Within r2SCAN+rVV10, the reaction O-ZnEt* + H2O → O-Zn(OH)* + C2H6 (co-reactant's ligand exchange; following O-H* + ZnEt2 → O-ZnEt* + C2H6; the grafted Zn is bonded to one O and one OH of the surface) on hydroxylated rutile SnO2(110), with 4.7 terminal OH and 4.7 bridging OH per nm² (1.29 nm² cell) (remark: this method missed its lab check on barriers; a lower path may exist; sensitive to the slab's thickness) is found to have an activation barrier (from the adsorbed state) of 1.11 eV and a transition-state energy (relative to the separated reactants) of 0.20 eV.

the gas-phase silylation BBr3 + SiH2Cl2 → BBr2SiHCl2 + HBr was studied in transition-state theory with Eckart tunneling on ωB97M-V//ωB97X-D3(BJ) (remark: not checked against measurements), where its log10 of the rate constant in cm³ molecule⁻¹ s⁻¹ (100 °C, high-pressure limit) equals -36.4, its log10 of the rate constant in cm³ molecule⁻¹ s⁻¹ (200 °C, high-pressure limit) equals -31.8, its log10 of the rate constant in cm³ molecule⁻¹ s⁻¹ (300 °C, high-pressure limit) equals -28.8 and its log10 of the rate constant in cm³ molecule⁻¹ s⁻¹ (400 °C, high-pressure limit) equals -26.7.